With r²SCAN, we obtain for Lu2B4O9 (C2) a high-frequency dielectric constant ε_∞ (r2SCAN) of 2.57.
Calculations on trigonal Ga₆Se (No. 164) with r²SCAN yield a magnetic moment per atom of 0.0 μB per atom.
With r2SCAN+U, we obtain for cubic MnNi₇Cs₁₆F₄₈ (No. 225) a calculated bandgap energy of 2.8 eV.
Calculations on orthorhombic Bi₃RhTi (No. 65) (double counting: fixed, kelvin: 600) with PBEsol+DMFT at 600 K with a fixed double counting yield a DMFT magnetic-ion character of the band-edge states (lesser of the two edge values, 0 if there is no gap or a broad band defines it) of 0.00 %.
Calculations on monoclinic ScY₃Si₃ (No. 14) with r²SCAN yield a formation energy from the elements of -0.8 eV per atom.
Calculations on orthorhombic MgSb₂S₄ (No. 62) with r2SCAN+rVV10 yield a magnetic moment per atom of 0.0 μB per atom.
Calculations on monoclinic Al₅PdCu₄O₁₀ (No. 12) with PBEsol+DMFT at 600 K, paramagnetic yield a m*/m_band (DMFT) of 1.29, a Sommerfeld coefficient γ per formula unit from DMFT of 21.8 mJ/(mol K²), a max. local √⟨m_z²⟩ (DMFT) of 0.80 μB, a largest long-lived local moment along one axis in paramagnetic DMFT of 0.26 μB and a gap in the paramagnetic DMFT spectral function of 0.0 eV.
Calculations on orthorhombic BeMg₂Si₃N₆ (No. 33) with r²SCAN yield a formation energy from the elements of -1.3 eV per atom.